Simulation summary

* Hf1 Sb1 [P63/mmc]: r2SCAN meta-GGA mean Bader basin volume (Hf) 16.4 Å³, mean Bader basin volume (Sb) 33.3 Å³
* Ti3Ta2Co2 [C2/m]: r2SCAN meta-GGA mean Bader basin volume (Ti) 11.2 Å³, mean Bader basin volume (Ta) 19.5 Å³, mean Bader basin volume (Co) 17.3 Å³
* Fe2Zn5 [P4/mbm]: r2SCAN meta-GGA mean Bader basin volume (Fe) 12.7 Å³, mean Bader basin volume (Zn) 14.3 Å³
* Li1 N1 Np1 Se1 [R-3m]: r2SCAN meta-GGA mean Bader basin volume (Li) 3.4 Å³, mean Bader basin volume (Np) 18.3 Å³, mean Bader basin volume (N) 13.8 Å³, mean Bader basin volume (Se) 34.0 Å³
* C14H13AgBF4N5 [P-1]: r²SCAN+rVV10 mean Bader basin volume (Ag) 21.7 Å³, mean Bader basin volume (B) 1.0 Å³, mean Bader basin volume (C) 9.8 Å³, mean Bader basin volume (N) 14.9 Å³, mean Bader basin volume (H) 6.0 Å³, mean Bader basin volume (F) 16.6 Å³
* RbAg2Ca2F7 [C2/m]: r2SCAN meta-GGA mean Bader basin volume (Rb) 26.6 Å³, mean Bader basin volume (Ag) 19.1 Å³, mean Bader basin volume (Ca) 11.5 Å³, mean Bader basin volume (F) 15.8 Å³
* I4 La1 Na1 [P2/m]: r²SCAN+rVV10 mean Bader basin volume (Na) 10.1 Å³, mean Bader basin volume (La) 23.1 Å³, mean Bader basin volume (I) 54.0 Å³
* Fe1 Ru4 Ta5 [P4/mmm]: r2SCAN meta-GGA mean Bader basin volume (Ta) 13.8 Å³, mean Bader basin volume (Fe) 13.6 Å³, mean Bader basin volume (Ru) 18.1 Å³
* Ga1 La2 Rh2 [Cmce]: r2SCAN meta-GGA mean Bader basin volume (La) 22.4 Å³, mean Bader basin volume (Rh) 23.1 Å³, mean Bader basin volume (Ga) 19.1 Å³
* Al3 Ir1 Si1 Sn1 Y3 [P-6]: r2SCAN meta-GGA mean Bader basin volume (Y) 15.8 Å³, mean Bader basin volume (Ir) 38.0 Å³, mean Bader basin volume (Al) 11.1 Å³, mean Bader basin volume (Sn) 35.0 Å³, mean Bader basin volume (Si) 30.8 Å³
* C17H13N3O [P-1]: r²SCAN+rVV10 mean Bader basin volume (C) 10.2 Å³, mean Bader basin volume (H) 6.6 Å³, mean Bader basin volume (O) 18.9 Å³, mean Bader basin volume (N) 14.1 Å³
* Ag5 Cl12 Hg1 [P-1]: r²SCAN+rVV10 mean Bader basin volume (Ag) 17.1 Å³, mean Bader basin volume (Hg) 20.2 Å³, mean Bader basin volume (Cl) 27.7 Å³